Simulation summary

gas-phase ion-pair formation e⁻ + ZrCpCl → ZrCl⁺ + Cp⁻ + e⁻ by ωB97M-V//ωB97X-D3(BJ) (remark: not checked against measurements) → thermochemical threshold energy at 0 K 9.72 eV
the gas-phase dissociative ionization e⁻ + nOctSH → CH3CH2CH2CH2CH2CH2CH2⁺ (rearranged) + CH2SH + 2 e⁻, parent molecule: 1-octanethiol by r2SCAN-D4//ωB97X-D3(BJ) (remark: not checked against measurements) → thermochemical threshold energy at 0 K 9.98 eV
gas-phase ion-pair dissociation e⁻ + OsO₃F → OsO₃⁺ + F⁻ + e⁻ by PBE0-D3(BJ)//ωB97X-D3(BJ) (remark: not checked against measurements) → thermochemical threshold energy at 0 K 10.69 eV
gas-phase ion-pair formation e⁻ + NiCl2(NHMe2) → NiCl(NHMe2)⁺ + Cl⁻ + e⁻ by r2SCAN-D4//ωB97X-D3(BJ) (remark: not checked against measurements; an electronic state is unsure) → thermochemical threshold energy at 0 K 7.43 eV
the gas-phase dissociative electron attachment e⁻ + WF5(OH) → WF4(OH) + F⁻ by ωB97M-V//ωB97X-D3(BJ) (remark: not checked against measurements) → thermochemical threshold energy at 0 K 1.35 eV
the gas-phase dissociative ionization e⁻ + Ir(O)H → IrO + H⁺ + 2 e⁻ by CCSD(T)//ωB97X-D3(BJ) (remark: not checked against measurements; some of this molecule's thresholds have a large triples correction; a ground state's spin is unsure) → thermochemical threshold energy at 0 K 16.73 eV
gas-phase dissociative electron attachment e⁻ + RuMeCl2 → RuMeCl⁻ + Cl by CCSD(T)//ωB97X-D3(BJ) (remark: not checked against measurements) → thermochemical threshold energy at 0 K 1.47 eV
gas-phase ion-pair formation e⁻ + Al(NEtMe2) → Al⁻ + NEtMe2⁺ + e⁻ by B2GP-PLYP-D3(BJ)//ωB97X-D3(BJ) (remark: not checked against measurements) → thermochemical threshold energy at 0 K 7.93 eV
the gas-phase dissociative electron attachment e⁻ + SiMe3I → SiMe2I + CH3⁻ by PBE0-D3(BJ)//ωB97X-D3(BJ) (remark: not checked against measurements) → thermochemical threshold energy at 0 K 3.80 eV
the gas-phase dissociative ionization e⁻ + CoClBr → CoCl + Br⁺ + 2 e⁻ by ωB97M-V//ωB97X-D3(BJ) (remark: not checked against measurements) → thermochemical threshold energy at 0 K 15.21 eV
gas-phase dissociative electron attachment e⁻ + SiMe(OEt)2 → SiMe(OEt) + OEt⁻ by CCSD(T)//ωB97X-D3(BJ) (remark: not checked against measurements) → thermochemical threshold energy at 0 K 1.69 eV
gas-phase ion-pair dissociation e⁻ + MoSF₄ → MoF₄⁺ + S⁻ + e⁻ by B2GP-PLYP-D3(BJ)//ωB97X-D3(BJ) (remark: not checked against measurements) → thermochemical threshold energy at 0 K 11.57 eV
the gas-phase dissociative ionization e⁻ + AlF3(NHMe2) → AlF3 + HNMe2⁺ + 2 e⁻ by r2SCAN-D4//ωB97X-D3(BJ) (remark: not checked against measurements) → thermochemical threshold energy at 0 K 9.90 eV
gas-phase dissociative electron attachment e⁻ + SiMeCl2 → SiCl2⁻ + CH3 by B2GP-PLYP-D3(BJ)//ωB97X-D3(BJ) (remark: not checked against measurements) → thermochemical threshold energy at 0 K 0.86 eV
gas-phase dissociative electron attachment e⁻ + TaCl3(OtBu) → TaCl2(OtBu) + Cl⁻ by PBE0-D3(BJ)//ωB97X-D3(BJ) (remark: not checked against measurements) → thermochemical threshold energy at 0 K 0.85 eV
gas-phase ion-pair dissociation e⁻ + CoH(CO)₃ → Co(CO)₃⁺ + H⁻ + e⁻ by B2GP-PLYP-D3(BJ)//ωB97X-D3(BJ) (remark: not checked against measurements) → thermochemical threshold energy at 0 K 9.96 eV